Computed values

amorphous InGaO_x (In/Ga = 1/5), Ga atom (bonded to 4 O; 3.16 Å from the defect) (the lower in shift of 2 such) at an O vacancy with two H 4.2 and 7.2 Å away (charge +2; as one H on metal and a hydroxyl; the missing O was bonded to 3 Ga; the metals nearest to the vacant site are Ga at 1.9 Å, Ga at 2.2 Å, Ga at 2.3 Å, Ga at 3.0 Å and Ga at 3.0 Å) by DFT (r2SCAN) (remark: not checked against measurements; a learned potential made the glass; without the cell's charged background, about 0.2 eV higher per unit of positive charge; with the core hole its sign may differ) → initial-state Ga 1s core-level shift (CLS) from the mean Ga binding energy in the defect-free film 0.23 eV, initial-state chemical shift of the Ga 1s XPS binding energy from the same atom's defect-free value 0.15 eV
amorphous In-Ga-Zn-O (In:Ga:Zn = 5:1:3), Ga atom (bonded to 4 O; 3.52 Å from the defect) at an O vacancy holding one H (charge -1; as H on metal; the missing O was bonded to 2 In and 2 Zn; nearest metals Zn at 1.7 Å, Zn at 2.0 Å, In at 2.3 Å, In at 2.4 Å and Ga at 3.5 Å) by DFT (r2SCAN) (remark: not checked against measurements; a learned potential made the glass; it may ionize in a larger cell; metals trap two of the electrons, and in HSE06 such forms are almost never as stable as charge +1; without the cell's charged background, about 0.2 eV higher per unit of positive charge; with the core hole its sign may differ) → initial-state Ga 1s core-level shift (CLS) from the mean Ga binding energy in the defect-free film 0.40 eV, initial-state chemical shift of the Ga 1s XPS binding energy from the same atom's defect-free value 0.20 eV
amorphous InGaO_x (In/Ga = 1/1), Ga atom (bonded to 4 O; to 5 O without the defect; 2.17 Å from the defect) at an O vacancy (charge +2; the missing O was bonded to 3 Ga; nearest metals Ga at 2.2 Å, Ga at 2.2 Å, Ga at 2.8 Å, Ga at 2.9 Å and Ga at 3.5 Å) by DFT (r2SCAN) (remark: not checked against measurements; a learned potential made the glass; without the cell's charged background, about 0.2 eV higher per unit of positive charge; with the core hole its sign may differ) → initial-state Ga 1s core-level shift (CLS) from the mean Ga binding energy in the defect-free film 0.20 eV, initial-state chemical shift of the Ga 1s XPS binding energy from the same atom's defect-free value 0.11 eV
amorphous Ga2O3 (a-Ga2O3), Ga atom (bonded to 4 O; 2.97 Å from the defect) at an O vacancy holding one H (charge +1; as H on metal; the missing O was bonded to 3 Ga; nearest metals Ga at 1.6 Å, Ga at 2.8 Å, Ga at 3.0 Å, Ga at 3.1 Å and Ga at 3.3 Å) by DFT (r2SCAN) (remark: not checked against measurements; a learned potential made the glass; without the cell's charged background, about 0.2 eV higher per unit of positive charge; with the core hole its sign may differ) → initial-state Ga 1s core-level shift (CLS) from the mean Ga binding energy in the defect-free film 0.53 eV, initial-state chemical shift of the Ga 1s XPS binding energy from the same atom's defect-free value 0.14 eV
amorphous GaZnO_x (Ga/Zn = 1/1), Ga atom (bonded to 4 O; 3.42 Å from the defect) at an O vacancy holding one H (charge +1; as H on metal; the missing O was bonded to 1 Ga and 3 Zn; nearest metals Zn at 1.7 Å, Zn at 2.0 Å, Ga at 2.1 Å, Zn at 2.9 Å and Ga at 3.4 Å) by DFT (r2SCAN) (remark: not checked against measurements; a learned potential made the glass; without the cell's charged background, about 0.2 eV higher per unit of positive charge; with the core hole its sign may differ) → initial-state Ga 1s core-level shift (CLS) from the mean Ga binding energy in the defect-free film 0.27 eV, initial-state chemical shift of the Ga 1s XPS binding energy from the same atom's defect-free value 0.08 eV
amorphous In-Ga oxide (In:Ga = 2:1), Ga atom (bonded to 5 O; 3.99 Å from the defect) at interstitial H (charge +1; as a hydroxyl; nearest metals In at 2.6 Å, In at 2.6 Å, In at 2.8 Å, Ga at 2.8 Å and Ga at 3.0 Å) by DFT (r2SCAN) (remark: not checked against measurements; a learned potential made the glass; without the cell's charged background, about 0.2 eV higher per unit of positive charge; with the core hole its sign may differ) → initial-state Ga 1s core-level shift (CLS) from the mean Ga binding energy in the defect-free film -0.11 eV, initial-state chemical shift of the Ga 1s XPS binding energy from the same atom's defect-free value 0.11 eV
amorphous In-Ga-Zn-O (In:Ga:Zn = 1:2:1), Ga atom (bonded to 4 O; 3.01 Å from the defect) at an O vacancy holding one H (charge +1; as H on metal; the missing O was bonded to 2 Ga and 1 Zn; nearest metals Ga at 1.7 Å, Zn at 2.2 Å, Ga at 2.9 Å, Ga at 3.0 Å and Zn at 3.3 Å) by DFT (r2SCAN) (remark: not checked against measurements; a learned potential made the glass; includes a lasting rearrangement of the glass; without the cell's charged background, about 0.2 eV higher per unit of positive charge; with the core hole its sign may differ) → initial-state Ga 1s core-level shift (CLS) from the mean Ga binding energy in the defect-free film -0.23 eV, initial-state chemical shift of the Ga 1s XPS binding energy from the same atom's defect-free value -0.06 eV
amorphous GaZnO_x (Ga/Zn = 2/1), Ga atom (bonded to 5 O; 3.95 Å from the defect) at interstitial H (charge +1; as a hydroxyl; nearest metals Zn at 2.4 Å, Ga at 2.4 Å, Ga at 2.5 Å, Zn at 2.6 Å and Ga at 2.7 Å) by DFT (r2SCAN) (remark: not checked against measurements; a learned potential made the glass; without the cell's charged background, about 0.2 eV higher per unit of positive charge; with the core hole its sign may differ) → initial-state Ga 1s core-level shift (CLS) from the mean Ga binding energy in the defect-free film 0.16 eV, initial-state chemical shift of the Ga 1s XPS binding energy from the same atom's defect-free value 0.08 eV
amorphous In-Ga-Zn-O (In:Ga:Zn = 10:1:1), Ga atom (bonded to 4 O; 2.77 Å from the defect) at an O vacancy holding two H (charge +2; as one H on metal and a hydroxyl; the missing O was bonded to 2 Ga and 1 Zn; nearest metals Ga at 1.8 Å, Zn at 1.9 Å, Ga at 2.8 Å, Ga at 3.2 Å and In at 3.5 Å) by DFT (r2SCAN) (remark: not checked against measurements; a learned potential made the glass; without the cell's charged background, about 0.2 eV higher per unit of positive charge; with the core hole its sign may differ) → initial-state Ga 1s core-level shift (CLS) from the mean Ga binding energy in the defect-free film -0.15 eV, initial-state chemical shift of the Ga 1s XPS binding energy from the same atom's defect-free value 0.13 eV
amorphous In-Ga oxide (In:Ga = 1:2), Ga atom (bonded to 4 O; 3.19 Å from the defect) at an O vacancy holding two H (charge +2; as one H on metal and a hydroxyl; the missing O was bonded to 2 In and 1 Ga; nearest metals Ga at 1.9 Å, In at 2.7 Å, Ga at 3.0 Å, Ga at 3.2 Å and In at 3.4 Å) by DFT (r2SCAN) (remark: not checked against measurements; a learned potential made the glass; without the cell's charged background, about 0.2 eV higher per unit of positive charge; with the core hole its sign may differ) → initial-state Ga 1s core-level shift (CLS) from the mean Ga binding energy in the defect-free film 0.33 eV, initial-state chemical shift of the Ga 1s XPS binding energy from the same atom's defect-free value -0.02 eV
amorphous In-Ga-Zn-O (In:Ga:Zn = 2:3:1), Ga atom (bonded to 5 O; 3.75 Å from the defect) at an O vacancy holding two H (charge 0; as two H on metals; the missing O was bonded to 1 In and 2 Ga; nearest metals Ga at 1.8 Å, In at 2.2 Å, Ga at 2.4 Å, Ga at 3.4 Å and Ga at 3.8 Å) by DFT (r2SCAN) (remark: not checked against measurements; a learned potential made the glass; with the core hole its sign may differ) → initial-state Ga 1s core-level shift (CLS) from the mean Ga binding energy in the defect-free film -0.49 eV, initial-state chemical shift of the Ga 1s XPS binding energy from the same atom's defect-free value -0.03 eV
amorphous In-Ga-Zn-O (In:Ga:Zn = 1:3:2), Ga atom (bonded to 4 O; 2.68 Å from the defect) at interstitial H (charge +1; as a hydroxyl; nearest metals Ga at 2.4 Å, In at 2.6 Å, Ga at 2.7 Å, Zn at 2.9 Å and Ga at 3.2 Å) by DFT (r2SCAN) (remark: not checked against measurements; a learned potential made the glass; without the cell's charged background, about 0.2 eV higher per unit of positive charge; with the core hole its sign may differ) → initial-state Ga 1s core-level shift (CLS) from the mean Ga binding energy in the defect-free film 0.26 eV, initial-state chemical shift of the Ga 1s XPS binding energy from the same atom's defect-free value 0.17 eV
amorphous InGaZnO4 (a-InGaZnO4), Ga atom (bonded to 5 O; to 4 O without the defect; 3.53 Å from the defect) at interstitial H (charge +1; as a hydroxyl; nearest metals Ga at 2.3 Å, In at 2.5 Å, Zn at 2.5 Å, In at 2.8 Å and In at 3.4 Å) by DFT (r2SCAN) (remark: not checked against measurements; a learned potential made the glass; includes a lasting rearrangement of the glass; without the cell's charged background, about 0.2 eV higher per unit of positive charge; with the core hole its sign may differ) → initial-state Ga 1s core-level shift (CLS) from the mean Ga binding energy in the defect-free film 0.13 eV, initial-state chemical shift of the Ga 1s XPS binding energy from the same atom's defect-free value -0.25 eV
amorphous In-Ga-Zn-O (In:Ga:Zn = 3:2:1), Ga atom (bonded to 5 O; 3.70 Å from the defect) at an O vacancy (charge 0; the missing O was bonded to 3 In and 1 Ga; nearest metals In at 1.9 Å, In at 2.1 Å, In at 2.4 Å, Ga at 2.4 Å and Ga at 3.7 Å) by DFT (r2SCAN) (remark: not checked against measurements; a learned potential made the glass; it may ionize in a larger cell; with the core hole its sign may differ) → initial-state Ga 1s core-level shift (CLS) from the mean Ga binding energy in the defect-free film -0.16 eV, initial-state chemical shift of the Ga 1s XPS binding energy from the same atom's defect-free value -0.20 eV
amorphous In-Ga-Zn oxide (In:Ga:Zn = 1:1:2), Ga atom (bonded to 4 O; 3.59 Å from the defect) at interstitial H (charge -1; as H on metal; nearest metals Ga at 1.6 Å, In at 2.2 Å, Zn at 2.6 Å, Zn at 2.7 Å and Ga at 3.6 Å) by DFT (r2SCAN) (remark: not checked against measurements; a learned potential made the glass; usually not the lowest form at this charge; includes a lasting rearrangement of the glass; without the cell's charged background, about 0.2 eV higher per unit of positive charge; with the core hole its sign may differ) → initial-state Ga 1s core-level shift (CLS) from the mean Ga binding energy in the defect-free film -0.31 eV, initial-state chemical shift of the Ga 1s XPS binding energy from the same atom's defect-free value -0.33 eV
amorphous In-Ga-Zn-O (In:Ga:Zn = 2:1:2), Ga atom (bonded to 4 O; 3.55 Å from the defect) at an O vacancy (charge +2; the missing O was bonded to 2 In and 1 Zn; nearest metals In at 2.2 Å, In at 2.3 Å, Zn at 2.5 Å, Zn at 2.9 Å and Ga at 3.5 Å) by DFT (r2SCAN) (remark: not checked against measurements; a learned potential made the glass; without the cell's charged background, about 0.2 eV higher per unit of positive charge; with the core hole its sign may differ) → initial-state Ga 1s core-level shift (CLS) from the mean Ga binding energy in the defect-free film 0.33 eV, initial-state chemical shift of the Ga 1s XPS binding energy from the same atom's defect-free value 0.16 eV
amorphous GaZnO_x (Ga/Zn = 1/2), Ga atom (bonded to 4 O; 2.12 Å from the defect) at an O vacancy with one H 4.0 Å away (charge -1; as H on metal; the missing O was bonded to 1 Ga and 2 Zn; the metals nearest to the vacant site are Zn at 1.4 Å, Zn at 1.7 Å, Ga at 2.1 Å, Ga at 3.1 Å and Zn at 3.2 Å) by DFT (r2SCAN) (remark: not checked against measurements; a learned potential made the glass; metals trap two of the electrons, and in HSE06 such forms are almost never as stable as charge +1; without the cell's charged background, about 0.2 eV higher per unit of positive charge; with the core hole its sign may differ) → initial-state Ga 1s core-level shift (CLS) from the mean Ga binding energy in the defect-free film 0.19 eV, initial-state chemical shift of the Ga 1s XPS binding energy from the same atom's defect-free value 0.50 eV
amorphous In-Ga-Zn-O (In:Ga:Zn = 2:1:3), Ga atom (bonded to 4 O; 3.29 Å from the defect) at interstitial H (charge -1; as a hydroxyl; nearest metals Zn at 2.4 Å, Ga at 2.4 Å, Zn at 2.4 Å, Zn at 2.7 Å and Ga at 3.1 Å) by DFT (r2SCAN) (remark: not checked against measurements; a learned potential made the glass; it may ionize in a larger cell; metals trap two of the electrons, and in HSE06 such forms are almost never as stable as charge +1; without the cell's charged background, about 0.2 eV higher per unit of positive charge; with the core hole its sign may differ) → initial-state Ga 1s core-level shift (CLS) from the mean Ga binding energy in the defect-free film -0.22 eV, initial-state chemical shift of the Ga 1s XPS binding energy from the same atom's defect-free value -0.02 eV
amorphous GaZnO_x (Ga/Zn = 5/1), Ga atom (with a share of the trapped electrons; neighbours O at 1.85, 1.98 and 1.98 Å; nearest metal Ga at 2.53 Å; 1.54 Å from the defect) at an O vacancy with one H 2.0 Å away (charge -1; as H on metal; the missing O was bonded to 3 Ga; the metals nearest to the vacant site are Ga at 1.2 Å, Ga at 1.5 Å, Ga at 2.9 Å, Ga at 3.3 Å and Ga at 3.5 Å) by DFT (r2SCAN) (remark: not checked against measurements; a learned potential made the glass; metals trap two of the electrons; includes a lasting rearrangement of the glass; without the cell's charged background, about 0.2 eV higher per unit of positive charge; with the core hole its sign may differ) → initial-state Ga 1s core-level shift (CLS) from the mean Ga binding energy in the defect-free film 0.12 eV, initial-state chemical shift of the Ga 1s XPS binding energy from the same atom's defect-free value -0.23 eV
amorphous In-Ga-Zn oxide (In:Ga:Zn = 1:3:6), Ga atom (bonded to 4 O; 3.55 Å from the defect) at an O vacancy (charge 0; the missing O was bonded to 2 Ga and 1 Zn; nearest metals Ga at 1.5 Å, Ga at 1.6 Å, Zn at 2.4 Å, Ga at 3.3 Å and Zn at 3.5 Å) by DFT (r2SCAN) (remark: not checked against measurements; a learned potential made the glass; with the core hole its sign may differ) → initial-state Ga 1s core-level shift (CLS) from the mean Ga binding energy in the defect-free film -0.51 eV, initial-state chemical shift of the Ga 1s XPS binding energy from the same atom's defect-free value 0.02 eV
amorphous In-Ga-Zn-O (In:Ga:Zn = 1:4:1), Ga atom (bonded to 5 O; 3.78 Å from the defect) at an O vacancy (charge 0; the missing O was bonded to 2 Ga and 1 Zn; nearest metals Ga at 1.6 Å, Zn at 1.7 Å, Ga at 2.2 Å, Ga at 2.6 Å and In at 3.3 Å) by DFT (r2SCAN) (remark: not checked against measurements; a learned potential made the glass; with the core hole its sign may differ) → initial-state Ga 1s core-level shift (CLS) from the mean Ga binding energy in the defect-free film -0.01 eV, initial-state chemical shift of the Ga 1s XPS binding energy from the same atom's defect-free value -0.06 eV